GGA-PBEsol predicts that the Ge_{Pd}^{×} defect (site 2 of 5) in Pd12Ag3Ge (P4/mmm) (32-site supercell) has a DOS within ~0.4 eV of E_F of 0.794 states/eV per atom.
As measured, Fe3O4 (Fd-3m) has an ordered moment of 3.6 μB (single crystal, for Fe, 298 K, B (octahedral) site, possibly 1.2% Ti, room temperature uncertain). HSE06 hybrid DFT gives Fe3O4 (Cmcm) (remark: doubtful: the cell isn't fully relaxed) a DOS within ~0.4 eV of E_F of 0.148 states/eV per atom and a maximum atom-resolved spin moment of 3.973 μ_B.
vdW-DF-cx predicts that Ta4Pt5 (I4/mmm) has a DOS within ~0.4 eV of E_F of 0.881 states/eV per atom.
r2SCAN+SOC gives the Bi_{Sc} defect in CrB-type scandium monosilicide (12.5% Bi substitution) a DOS within ~0.4 eV of E_F of 0.480 states/eV per atom.
r2SCAN-L gives the H_{i}^{×} defect in NbWS4 (P1) (36-site supercell) a DOS within ~0.4 eV of E_F of 0.389 states/eV per atom.
r2SCAN+SOC gives the S_{As} defect in BaCu4As2 (R-3m) (substituted fraction x = 1/8) a DOS within ~0.4 eV of E_F of 0.243 states/eV per atom.
rev-vdW-DF2 gives AsP3 (R3m) a DOS within ~0.4 eV of E_F of 0.203 states/eV per atom.
r2SCAN+D3(BJ)-ATM gives the V_{Zr}^{×} defect (site 2 of 2) in Zr3In (I4/mmm) (36-site supercell) a DOS within ~0.4 eV of E_F of 0.929 states/eV per atom.
HSE06 hybrid DFT gives the Cu_{Zn} defect in Sc2RuZn4 (P4/nmm) (substituted fraction x = 1/16) a DOS within ~0.4 eV of E_F of 0.277 states/eV per atom.
TASK gives the V_{O}^{×} defect in Ti4C3O (Cmmm) (32-site supercell) a DOS within ~0.4 eV of E_F of 0.282 states/eV per atom.
r2SCAN+rVV10 gives a neutral Co vacancy in YTaCo4B4 (P4/mmm) (40-atom cell) a DOS within ~0.4 eV of E_F of 0.504 states/eV per atom.
MS-B86bl predicts that Ba2Al (P-62m) has a DOS within ~0.4 eV of E_F of 1.147 states/eV per atom.